cubic SiGe(110) grown on orthorhombic SiS₂(010) / r²SCAN+rVV10 / work of separation (WoS): 0.0745 J/m² / d_min (film–substrate): 3.44 Å / interface dipole (ID): 0.510 eV